Computed values

(11-20) Hf4C2AsSe surface in P-6m2, #187, slab thickness = 6.8 Å by rev-vdW-DF2 (remark: doubtful: it includes the strain energy of another functional's geometry) -> surface energy 2.44 J m-2
(11-20) Nb2TaC2 surface in R-3m, #166, slab thickness = 6.3 Å by r2SCAN -> surface energy 3.37 J m-2
(11-20) Au2MgCa surface in R-3m, #166, slab thickness = 7.0 Å by r²SCAN+SOC (remark: doubtful: it includes the strain energy of another functional's geometry) -> surface energy 0.89 J m-2
(110) strontium pyrophosphate surface in C2/m, #12, slab thickness = 17.0 Å by SevenNet-0+D3(BJ) (machine-learned potential) -> surface energy 0.69 J m-2
(10-10) Ga6P5As surface in P31m, #157, slab thickness = 17.4 Å by SOGGA (remark: doubtful: it includes the strain energy of another functional's geometry) -> surface energy 0.79 J m-2
(110) VCo surface in Pm-3m, #221, slab thickness = 10.1 Å by SevenNet-l3i5 (machine-learned potential) -> surface energy 2.50 J m-2
(10-11) AgPt surface in R-3m, #166, slab thickness = 7.2 Å by r2SCAN -> surface energy 1.46 J m-2
(010) RuLaSi2 surface in P21/m, #11, slab thickness = 8.2 Å by vdW-DF2 (remark: doubtful: it includes the strain energy of another functional's geometry) -> surface energy 1.01 J m-2
AuAg2Sn in I-4m2, (100) surface, 4.3 Å film by r2SCAN -> surface energy 0.73 J m-2
Sc2NiAg in P4/mmm, (110) surface, 9.0 Å film by r2SCAN -> surface energy 1.25 J m-2
(100) strontium trisulfide surface in P-421m, #113, slab thickness = 6.7 Å by mBEEF (remark: doubtful: it includes the strain energy of another functional's geometry) -> surface energy 0.25 J m-2
(110) lithium metasilicate surface in Cmc21, #36, slab thickness = 14.0 Å by r²SCAN+D3(BJ) (remark: doubtful: it includes the strain energy of another functional's geometry) -> surface energy 1.30 J m-2